Calculated properties

[r2SCAN+rVV10] La₃Pt₄Al₇ (C2/m): total magnetic moment per atom = 0.0 μB/atom
[r2SCAN meta-GGA] Mg₁₇Zn₉NiO₂₇ (R3m) (remark: the magnetic order is undecided): total magnetic moment per atom = 0.0 μB/atom
[r2SCAN meta-GGA] Zr₅Ge₃ (P6₃/mcm): total magnetic moment per atom = 0.0 μB/atom
[r2SCAN meta-GGA] Sc2NpO6 (P42/mnm): total magnetic moment per atom = 0.0 μB/atom
[r2SCAN+rVV10] CaAl(HPO₄)(PO₄)·2H₂O (P2₁): total magnetic moment per atom = 0.0 μB/atom
[r2SCAN+rVV10] BaSrTa₂O₇ (Cmcm): total magnetic moment per atom = 0.0 μB/atom
[HSEsol] Cd₂SnSiAs₄ (I4̄): total magnetic moment per atom = 0.0 μB/atom
[r2SCAN meta-GGA] Sr₂Ti₂O₅ (P4/mmm): total magnetic moment per atom = 0.0 μB/atom
[r2SCAN meta-GGA] LiPt₇ (Fm3̄m): total magnetic moment per atom = 0.0 μB/atom
[r2SCAN+U] ErMoF₆ (P312) (remark: 4f moments left out; the magnetic order is undecided): total magnetic moment per atom = 0.4 μB/atom
[r2SCAN meta-GGA] MgHf₁₅Ge₁₆ (Cm): total magnetic moment per atom = 0.0 μB/atom
[r2SCAN+D4] Te (I4/mmm): total magnetic moment per atom = 0.0 μB/atom
[r2SCAN+rVV10] RbBS₂ (R3̄c): total magnetic moment per atom = 0.0 μB/atom
[r2SCAN+rVV10] Ce2FeRu3 (R-3m): total magnetic moment per atom = 0.0 μB/atom
[r2SCAN meta-GGA] LiMg₂Ga (Fm3̄m): total magnetic moment per atom = 0.0 μB/atom
[r2SCAN+rVV10] SrLa2Te4 (I-42d): total magnetic moment per atom = 0.0 μB/atom